Calculated properties

Q: What does r2SCAN+rVV10 give for InMg2SbTe2(11-20) (No. 186)?
A: The VBM depth below vacuum is 5.40 eV.

Q: What does r2SCAN+rVV10 give for the (0001) surface of lithium yttrium antimonide Li3YSb2 (No. 164)?
A: The VBM depth below vacuum is 3.17 eV.

Task: estimate the r2SCAN meta-GGA result for In2GeS(110) (No. 122).
Answer: VBM depth below vacuum 5.00 eV

Q: What does r2SCAN+D4 give for the (100) surface of Sb2TeS2 (Pnma)?
A: The VBM depth below vacuum is 5.44 eV.

Task: estimate the r2SCAN meta-GGA result for the (001) surface of lead oxide PbO (No. 129).
Answer: VBM depth below vacuum 4.40 eV

Q: What does r2SCAN meta-GGA give for the (010) surface of ZrSn2O6 (Cmmm)?
A: The VBM depth below vacuum is 7.57 eV.

Q: What does r2SCAN meta-GGA give for the (100) surface of bismuth tin sulfide Bi2SnS4 (No. 62)?
A: The VBM depth below vacuum is 5.35 eV.

Task: estimate the r2SCAN meta-GGA result for zinc blende ZnO(110).
Answer: VBM depth below vacuum 6.08 eV
In the lab, ZnO (P63mc) shows an ionisation energy of 7.82 eV (photothreshold).